Computed values

ωB97M-V//r2SCAN+rVV10 run on non-crystalline SiO2 with 4.1 surface OH groups per square nanometer, bis(cyclopentadienyl)ruthenium adsorbed on a full inhibitor layer of acetic acid (bound by AcOH + OH* → C2H3O2* + H2O; 3.4 per nm²), 1.45 nm² supercell (remark: not checked against measurements; one patch of a glass that a learned potential made; the slab has a lower form) finished: molecular adsorption energy (negative if bound) = -0.75 eV
r2SCAN+rVV10 run on β-phase Si3N4(0001) with 6.0 nm⁻² OH and 6.0 nm⁻² NH, with 0.7 nm⁻² OH exchanged for Cl, 1.50 nm² surface cell (remark: the starting surface has a lower form) finished: highest occupied level of the slab's upper half (relative to vacuum) = -6.74 eV, lowest unoccupied level of the slab's upper half (relative to vacuum) = -1.39 eV
B3LYP-D4/C-PCM run on the aqueous cleavage of the In-N bond of In(OH)F(H2O)-NHIn(OH)2(H2O) (a cluster model of InN) by HF2⁻, 3 further explicit waters, etchant at 1 mol/L, a path on which the metal first binds the new group (remark: this method missed its lab check; the metal has fewer neighbors than in many solids, so may react far more easily than its film; the metal may hold too few waters; ωB97M-V's barriers on metals are below measured ones; forms with a further bridge, which can be much lower, were left out) finished: Gibbs energy rise at 25 °C (between the two points that set ωB97M-V's barrier) = 74.4 kJ/mol
HSE06 on r2SCAN geometries run on am-InGaZnO4, Ga atom (neighbours O at 1.92, 1.95, 1.98, 2.00 and 2.03 Å; H at 1.83 Å; nearest metal Zn at 2.85 Å; 1.83 Å from the defect) at interstitial H (charge -1; as H on metal; nearest metals Ga at 1.8 Å, In at 1.9 Å, Ga at 2.7 Å, Zn at 3.0 Å and In at 3.1 Å) (remark: such values missed their lab check; a learned potential made the glass; usually not the lowest form at this charge) finished: quadrupole coupling C_Q of ⁷¹Ga = 10.6 MHz, field-gradient asymmetry η = 0.40
ωB97M-V//ωB97X-D3(BJ) run on gas-phase ion-pair formation e⁻ + TaCl4(OEt) → TaCl4⁻ + OEt⁺ (rearranged) + e⁻ (remark: not checked against measurements; a ground state's spin is unsure) finished: thermochemical threshold energy at 0 K = 8.33 eV
HSE06 run on O vacancy near the interface of SiO2 on the ±c polar faces of 4H-SiC, 2.5 Å into amorphous SiO2 from interface 2 (C face, (000-1), of 4H-SiC), site bonded to 2 Si (remark: one site in one model; one charge is only metastable; this method missed its lab check) finished: transition level above valence band of 4H-SiC (+1/0) = -0.07 eV, transition level below conduction band of 4H-SiC (+1/0) = 3.21 eV, transition level above valence band of amorphous SiO2 (+1/0) = 2.18 eV, transition level below conduction band of amorphous SiO2 (+1/0) = 5.29 eV, transition level above valence band of 4H-SiC (0/-1) = 3.68 eV, transition level below conduction band of 4H-SiC (0/-1) = -0.55 eV
r2SCAN-D4//ωB97X-D3(BJ) run on the gas-phase dissociative ionization e⁻ + OsI3 → OsI2⁺ + I + 2 e⁻ (remark: not checked against measurements) finished: thermochemical threshold energy at 0 K = 10.73 eV
B2GP-PLYP-D3(BJ)//ωB97X-D3(BJ) run on the gas-phase ion-pair formation e⁻ + Ru(OAc)3 → Ru(OAc)2⁺ + OAc⁻ + e⁻ (remark: not checked against measurements) finished: thermochemical threshold energy at 0 K = 7.97 eV
ωB97M-V/SMD//B3LYP-D4 with no outer waters run on [Cu(H2O)6]²⁺ + C6H5N3 ⇌ [Cu(C6H5N3)(H2O)5]²⁺ + H2O in water, ligand, in any protonation state: benzotriazole (remark: this method missed its lab check; the method's mean absolute error on like measurements is 8.1 log units; a structure keeps a stray imaginary mode) finished: log10 of the binding constant at 25 °C = 2.6, standard Gibbs energy of reaction at 25 °C = -14.7 kJ/mol
r2SCAN+rVV10 run on layered hexagonal (held flat) Al0.75Sc0.25N with Ca on 2.08% of the cation sites and Zr on 2.08% of the cation sites, stress-free, one quasi-random Al34Sc12ZrCaN48 cell finished: effective coordination number of Zr = 4.9, mean bond length of Zr = 2.095 Å, effective coordination number of N = 4.5, mean bond length of N = 2.005 Å
r²SCAN run on a-In–Ga–Zn–O with cation ratio In:Ga:Zn = 3:1:2, Zn atom (bonded to 3 O and 1 H; to 4 O without the defect; 1.79 Å from the defect) at an O vacancy holding one H (charge -1; as H on metal; the missing O was bonded to 1 In, 1 Ga and 2 Zn; nearest metals Zn at 1.9 Å, Ga at 1.9 Å, Zn at 2.4 Å, In at 3.2 Å and Ga at 3.4 Å) (remark: such values missed their lab check; a learned potential made the glass; it may ionize in a larger cell; metals trap two of the electrons, and in HSE06 such forms are almost never as stable as charge +1) finished: quadrupole coupling C_Q of ⁶⁷Zn = -17.5 MHz, field-gradient asymmetry η = 0.54
a mean-field microkinetic model on r2SCAN+rVV10//rev-vdW-DF2 (worse than guessing on published processes) run on thermal ALD of Ru on Ru(10-15) from Ru(C2H5)Cp(CO)2, then O2, then H2, doses: 10 Pa for 2 s then 100 Pa for 10 s then 100 Pa for 10 s, with 5 s purges (remark: this model missed its lab check; every site acts as a step edge in the model; the precursor already loosens a ligand as it lands; the model has no sink for the precursor's carbon, so any that stays limits growth; no growth of Ru; that may be false, as this functional puts deposition too far uphill) finished: net Ru growth per cycle (100 °C) = 0.00 atoms/nm²
LDA on r2SCAN+rVV10 geometries run on a free-standing (111) film of 5 cation layers cut from polar orthorhombic (Pca21) HfO2, polar axis c, with 1 H2O taken up on each face and 1 × (H⁺ taken off on the positive face and H⁺ added on the negative face) per 45 Å² cell (remark: not checked against measurements; sensitive to the arrangement of H) finished: vacuum level at the polarization's positive face minus that at its negative face = 0.65 eV
r2SCAN + Boltzmann transport run on single S atom adsorbed on the bcc Mo(110) surface in each periodic cell, in-plane cell area 112 Å² (remark: this method missed its lab check) finished: diffuseness 1 - p of electron scattering (share of drift momentum lost, 0 if specular) = 0.285, added resistivity times thickness per surface of a thick film (averaged over current directions) = 3.01 μΩ cm nm, added resistivity times thickness per surface of a thick film (current along [001]) = 3.53 μΩ cm nm, added resistivity times thickness per surface of a thick film (current along [1-10]) = 2.48 μΩ cm nm, diffuse-scattering cross-section per defect = 20.1 Å², rise in resistivity times thickness over the clean surface's, scaled to one defect per nm² = 2.12 μΩ cm nm
r2SCAN+rVV10//rev-vdW-DF2 run on elementary step IrCl(CO)3* + AlH2* → Ir(CO)3* + AlH2Cl* on Al/Ir-terminated IrAl(110) (remark: this method puts whole depositions too far uphill; a bond is so stretched that an adsorbate may be little more than its pieces) finished: reaction energy (each species adsorbed separately) = -1.53 eV
PBEsol on HSE06 geometries run on anatase (TiO2), point defect Cu_Ti, charge -2, spin 1/2, about C2v symmetry, nucleus: Ti with 6 O at 1.85 to 2.01 Å, 3.72 Å from the atom with the most spin, mean of 2 alike finished: net spin on the atom (in its Voronoi cell) = 0.014 electrons
r2SCAN+rVV10 run on hydroxylated (0001) surface of α-Al2O3 at a bridging OH coverage of 15.3 nm⁻², band of the antisymmetric C-H stretch of CH3 bonded to O (one mode per cell) at the reacting site after the step O-H* + Hf(MeCp)2Me(OMe) → O-Hf(MeCp)2(OMe)* + CH4, cell area 1.4 nm² (remark: the product may have lower forms) finished: mean length of the stretching bonds = 1.096 Å, Cartesian force constant between the bond's two atoms (along the bond) = 28.5 eV/Å²
DD-RSH-CAM run on HfZrO4 in P-1, point defect As_Hf, ordered phase of the alloy (remark: this method missed its lab check) finished: highest stable charge = 1 e, lowest stable charge = -1 e
RPBE//r2SCAN+rVV10 run on hydrogen-terminated Si(110) surface, reaction SnCl2(g) + H* → SnHCl2* (insertion in a surface bond) at a surface Si atom, 1.25 nm² supercell (remark: not checked against measurements) finished: activation barrier (from the adsorbed state) = 1.86 eV, transition-state energy (relative to the separated reactants) = 1.94 eV, reverse barrier = 1.49 eV, overall barrier (largest rise from any state to a later one) = 1.94 eV
HSE06 on r2SCAN+rVV10 geometries run on free-standing ZrO2 slab (parent phase: polar orthorhombic Pca21, orientation: (111), cation layers: 2), polar c axis, 4 O replaced by 2 F apiece on each surface per 46 Å² cell, faces labeled by the as-cut polarization (remark: not checked against measurements; the film left that phase as it relaxed, and what it became depends on the search; the phase may yet survive in DFT) finished: excess energy per surface area (mean of both faces, relative to the crystal and free HF and H2O at 0 K) = -1.078 J/m², energy relative to the bulk monoclinic (P21/c) phase and free HF and H2O at 0 K = -706.7 meV per cation, energy change from the bare film (per O replaced by 2 F, taking up HF and giving off H2O, negative if favorable) = -1.577 eV, vacuum level at the polarization's positive face minus that at its negative face = 0.48 eV
r2SCAN-D4/SMD//B3LYP-D4 with no outer waters run on uptake of dissolved HF by the aqueous [VOF(OH)(H2O)3]⁺ cation to form [VOF2(H2O)3]⁺ with loss of one H2O (remark: not checked against measurements, and ωB97M-V/SMD's mean absolute error on binding constants is 8.1 log units) finished: log10 of the equilibrium constant at 25 °C = 1.3
RPBE//rev-vdW-DF2 run on bond-breaking step that turns adsorbed CH3CN into adsorbed CH2CN plus hydrogen adatom on N/Ti-terminated TiN(100) finished: activation barrier from the adsorbed reactant = 1.31 eV, energy of the transition state relative to the gas-phase reactant = 1.12 eV
r2SCAN+rVV10 on r2SCAN geometries run on an extra Rh atom in amorphous SiO2, charge +1, Fermi level at mid-gap, mean over cells' lowest sites (remark: not checked against measurements; a learned potential made the glass) finished: solution energy (against bulk Rh) = 3.58 eV, solution energy (against a free Rh atom) = -2.20 eV
a collision-limit estimate on CCSD(T)//PBE0-D3(BJ) run on gas-phase reaction Nb(NtBu)Br3 → Nb(NtBu)Br2 + Br (remark: not checked against measurements) finished: log10 of an upper bound on the high-pressure rate constant in s⁻¹ (200 °C) = -23.4, log10 of an upper bound on the high-pressure rate constant in s⁻¹ (300 °C) = -16.1, log10 of an upper bound on the high-pressure rate constant in s⁻¹ (400 °C) = -11.0
r2SCAN+rVV10 run on Ge(100)-(2×1), with one H on each dimer atom, SiH2Cl2 adsorbed, 1.28 nm² cell finished: change in the cell's dipole moment on adsorption (positive if its positive end points outward) = 0.21 e Å, zero-point correction to the adsorption energy = 0.01 eV, harmonic entropy of adsorption (250 °C, 1 bar) = -144 J/(mol K)
LDA run on lanthanum-substituted ZrO2 in the ferroelectric o-phase (Pca21) with a cation doping level of 6.25%, a compensating vacancy concentration of 1.56% of O sites and sequential dopant filling of adjacent (001) cation layers, Zr30La2O63 cell, zero applied stress, homogeneous P reversal with polar → spacer and spacer → polar layer transformation (remark: the same calculation in r2SCAN+rVV10 missed its lab check; real films switch at far lower fields) finished: intrinsic coercive field from the path's steepest slope (forward) = 7.2 MV/cm, intrinsic coercive field from the path's steepest slope (backward) = 7.3 MV/cm
r2SCAN+rVV10 run on shorted ZrO2-based FeCAP (Pca21 phase, (001) orientation) with CoSi2(001) electrodes terminated by silicon, 8 cation planes thick, fluorite-type CoSi2 strained to fit the film, abrupt single-domain model, polarization counted from cubic fluorite, planes counted from the interface that the polarization points away from (remark: not checked against measurements) finished: mean cation Bader charge in cation plane 1 = 2.60 e, mean cation Bader charge in cation plane 2 = 2.68 e, mean cation Bader charge in cation plane 3 = 2.68 e, mean cation Bader charge in cation plane 4 = 2.68 e, mean cation Bader charge in cation plane 5 = 2.68 e, mean cation Bader charge in cation plane 6 = 2.68 e
r²SCAN run on interstitial F at the metastable form of the coincidence interface of Al-terminated θ-CuAl2(001) with Ta-terminated WC-type TaN(0001), one impurity atom per 1.08 nm², near-coincidence match of 3:15 surface cells, in-plane rotation 15°, misfit accommodated by straining TaN 0.1% and -3.7% (remark: not checked against measurements; an idealized interface, with no sites tried inside the TaN; the clean interface may be only metastable; the host has moments that may be an artifact; the conductor would break within itself first; the fracture surfaces are metastable) finished: free-surface segregation energy from an interstitial site in bulk CuAl2 (negative if bound) (solute on the TaN fracture surface) = -1.93 eV
r²SCAN run on V_O + N near the interface of a-HfO2 on a-InGaZn4O7, 0.9 Å from interface 2 on the amorphous InGaZn4O7 side (remark: one site in one model; not checked against measurements) finished: binding energy (positive if bound) relative to a free N atom (charge 0 before and after) = 3.91 eV, binding energy (positive if bound) relative to a free N atom (Fermi level at the CBM of amorphous InGaZn4O7) = 4.45 eV
LAK on r2SCAN geometries run on Cl-doped In2O3 (Ia-3, 9.5×10²⁰ cm⁻³, 2.08% of O sites substituted), periodically repeated neutral dopants, lattice constants fixed at the undoped r2SCAN values, no SOC (remark: the same calculation in HSE06 missed its lab check) finished: calculated change in the band gap (undoped host with as many electrons in jellium) = -0.006 eV, rise of the absorption edge (undoped host with as many electrons in jellium) = 1.180 eV, optical effective mass (undoped host with as many electrons in jellium) = 0.392 m_e, unscreened plasma energy (undoped host with as many electrons in jellium) = 1.83 eV
ωB97X-D3(BJ) run on gaseous InCl(NMe2)⁻, singlet, anion of: chloro(dimethylamido)indium finished: zero-point energy = 2.203 eV
ωB97M-V//ωB97X-D3(BJ) run on the gas-phase ion-pair formation e⁻ + AsClBr2 → AsClBr⁺ + Br⁻ + e⁻ (remark: not checked against measurements) finished: thermochemical threshold energy at 0 K = 7.74 eV